Computed values

| compound | space group | theory | result |
|---|---|---|---|
| Sr2MgIn | Fm-3m | DFT (r2SCAN) | mean Bader charge on strontium atoms 1.22 e; mean Bader charge on magnesium atoms -0.56 e; mean Bader charge on indium atoms -1.89 e |
| Sc2MgIn2 | P4/mbm | DFT (r2SCAN) | mean Bader charge on scandium atoms 1.41 e; mean Bader charge on magnesium atoms 1.26 e; mean Bader charge on indium atoms -2.04 e |
| Mg3Pt3CuZn2 | P-62m | DFT (r2SCAN) | mean Bader charge on magnesium atoms 1.60 e; mean Bader charge on platinum atoms -1.50 e; mean Bader charge on copper atoms -0.78 e; mean Bader charge on zinc atoms 0.24 e |
| CaCu<sub>3</sub>Sn<sub>4</sub>O<sub>12</sub> | Im-3, cubic | DFT (r2SCAN) | mean Bader charge on calcium atoms 1.62 e; mean Bader charge on copper atoms 1.19 e; mean Bader charge on tin atoms 2.60 e; mean Bader charge on oxygen atoms -1.30 e |
| Ra<sub>2</sub>CrNbO<sub>6</sub> | Fm-3m, cubic | r²SCAN+U | mean Bader charge on radium atoms 1.62 e; mean Bader charge on chromium atoms 1.89 e; mean Bader charge on niobium atoms 2.77 e; mean Bader charge on oxygen atoms -1.32 e |
| TlAg<sub>2</sub>RhF<sub>8</sub> | P2/m, monoclinic | DFT (r2SCAN) | mean Bader charge on thallium atoms 1.84 e; mean Bader charge on silver atoms 0.86 e; mean Bader charge on rhodium atoms 1.68 e; mean Bader charge on fluorine atoms -0.66 e |
| Gd<sub>2</sub>GeWO<sub>8</sub> | I-4, tetragonal | DFT (r2SCAN) | mean Bader charge on gadolinium atoms 2.25 e; mean Bader charge on germanium atoms 2.45 e; mean Bader charge on tungsten atoms 3.05 e; mean Bader charge on oxygen atoms -1.25 e |
| LaAu<sub>2</sub>Sn<sub>2</sub> | P2<sub>1</sub>/m, monoclinic | DFT (r2SCAN) | mean Bader charge on lanthanum atoms 1.62 e; mean Bader charge on gold atoms -1.06 e; mean Bader charge on tin atoms 0.24 e |
| Cu2AgZn2Al2 | C2/m | DFT (r2SCAN) | mean Bader charge on copper atoms -0.45 e; mean Bader charge on silver atoms -1.04 e; mean Bader charge on zinc atoms -0.07 e; mean Bader charge on aluminum atoms 1.04 e |
| Pb<sub>3</sub>SnTe<sub>4</sub> | P4/mmm, tetragonal | r²SCAN+rVV10 | mean Bader charge on lead atoms 0.76 e; mean Bader charge on tin atoms 0.71 e; mean Bader charge on tellurium atoms -0.75 e |
| Sr<sub>2</sub>ZnTaO<sub>6</sub> | P2<sub>1</sub>/c, monoclinic | DFT (r2SCAN) | mean Bader charge on strontium atoms 1.64 e; mean Bader charge on zinc atoms 1.49 e; mean Bader charge on tantalum atoms 2.93 e; mean Bader charge on oxygen atoms -1.28 e |
| ScPd<sub>4</sub>Ag | C2/m, monoclinic | DFT (r2SCAN) | mean Bader charge on scandium atoms 1.66 e; mean Bader charge on palladium atoms -0.40 e; mean Bader charge on silver atoms -0.05 e |
| LuPd2Si2 | I4/mmm | DFT (r2SCAN) | mean Bader charge on lutetium atoms 1.75 e; mean Bader charge on palladium atoms -0.85 e; mean Bader charge on silicon atoms -0.02 e |
| Li<sub>4</sub>Co<sub>3</sub>OF<sub>11</sub> | P1, triclinic | r²SCAN+U | mean Bader charge on lithium atoms 0.92 e; mean Bader charge on cobalt atoms 1.94 e; mean Bader charge on oxygen atoms -1.03 e; mean Bader charge on fluorine atoms -0.77 e |
| Pd<sub>12</sub>GaSb<sub>3</sub> | P4/mmm, tetragonal | DFT (r2SCAN) | mean Bader charge on palladium atoms -0.22 e; mean Bader charge on gallium atoms 0.65 e; mean Bader charge on antimony atoms 0.65 e |
| La3PrZr4O14 | R-3m | DFT (r2SCAN) | mean Bader charge on lanthanum atoms 2.17 e; mean Bader charge on praseodymium atoms 2.25 e; mean Bader charge on zirconium atoms 2.68 e; mean Bader charge on oxygen atoms -1.39 e |
| UO<sub>2</sub>(NO<sub>3</sub>)<sub>2</sub>·6H<sub>2</sub>O | Cmc2<sub>1</sub>, orthorhombic | r²SCAN+rVV10 | mean Bader charge on nitrogen atoms 0.90 e; mean Bader charge on hydrogen atoms 0.65 e; mean Bader charge on uranium atoms 3.08 e; mean Bader charge on oxygen atoms -0.90 e |
| Tl<sub>3</sub>Zn<sub>2</sub>F<sub>7</sub> | I4/mmm, tetragonal | DFT (r2SCAN) | mean Bader charge on thallium atoms 0.87 e; mean Bader charge on zinc atoms 1.51 e; mean Bader charge on fluorine atoms -0.81 e |
| La<sub>5</sub>Co<sub>2</sub>Al<sub>2</sub> | Pbam, orthorhombic | DFT (r2SCAN) | mean Bader charge on lanthanum atoms 0.79 e; mean Bader charge on cobalt atoms -1.54 e; mean Bader charge on aluminum atoms -0.45 e |
| RbGa3S5 | P21/c | r²SCAN+rVV10 | mean Bader charge on rubidium atoms 0.86 e; mean Bader charge on gallium atoms 1.31 e; mean Bader charge on sulfur atoms -0.96 e |
| VMoRh | P4/nmm, tetragonal | DFT (r2SCAN) | mean Bader charge on vanadium atoms 1.02 e; mean Bader charge on molybdenum atoms -0.18 e; mean Bader charge on rhodium atoms -0.84 e |
| LaPdZnAl<sub>2</sub> | Imm2, orthorhombic | DFT (r2SCAN) | mean Bader charge on lanthanum atoms 1.50 e; mean Bader charge on palladium atoms -2.01 e; mean Bader charge on zinc atoms -0.38 e; mean Bader charge on aluminum atoms 0.44 e |
| Pr<sub>2</sub>Pd<sub>2</sub>In | P4/mbm, tetragonal | DFT (r2SCAN) | mean Bader charge on praseodymium atoms 1.47 e; mean Bader charge on palladium atoms -1.21 e; mean Bader charge on indium atoms -0.51 e |
| kirchhoffite (CsSi<sub>2</sub>BO<sub>6</sub>) | - | DFT (r2SCAN) | mean Bader charge on cesium atoms 0.90 e; mean Bader charge on silicon atoms 3.35 e; mean Bader charge on boron atoms 2.47 e; mean Bader charge on oxygen atoms -1.68 e |
| LuCoC | P4<sub>2</sub>/mmc, tetragonal | DFT (r2SCAN) | mean Bader charge on lutetium atoms 1.78 e; mean Bader charge on cobalt atoms -0.06 e; mean Bader charge on carbon atoms -1.72 e |
| Rb<sub>3</sub>K<sub>2</sub>TlCl<sub>6</sub> | C2/m, monoclinic | r²SCAN+rVV10 | mean Bader charge on rubidium atoms 0.85 e; mean Bader charge on potassium atoms 0.85 e; mean Bader charge on thallium atoms 0.72 e; mean Bader charge on chlorine atoms -0.83 e |
| La<sub>2</sub>In<sub>3</sub> | P4/mbm, tetragonal | DFT (r2SCAN) | mean Bader charge on lanthanum atoms 1.31 e; mean Bader charge on indium atoms -0.87 e |
| Ba<sub>3</sub>MgSn | P2<sub>1</sub>/c, monoclinic | DFT (r2SCAN) | mean Bader charge on barium atoms 0.99 e; mean Bader charge on magnesium atoms -0.67 e; mean Bader charge on tin atoms -2.30 e |
| MnEu$_{2}$H$_{6}$ | Fm$\bar{3}$m | DFT (r2SCAN) | mean Bader charge on europium atoms 1.47 e; mean Bader charge on manganese atoms 0.58 e; mean Bader charge on hydrogen atoms -0.59 e |
| Ti<sub>4</sub>Zn<sub>5</sub>Ga | C2/m, monoclinic | DFT (r2SCAN) | mean Bader charge on titanium atoms 1.03 e; mean Bader charge on zinc atoms -0.65 e; mean Bader charge on gallium atoms -0.89 e |
| C11H16O2 | P21 | r²SCAN+rVV10 | mean Bader charge on carbon atoms 0.07 e; mean Bader charge on hydrogen atoms 0.10 e; mean Bader charge on oxygen atoms -1.18 e |
| ScZr<sub>4</sub>Rh | C2/m, monoclinic | DFT (r2SCAN) | mean Bader charge on scandium atoms 1.35 e; mean Bader charge on zirconium atoms 0.26 e; mean Bader charge on rhodium atoms -2.40 e |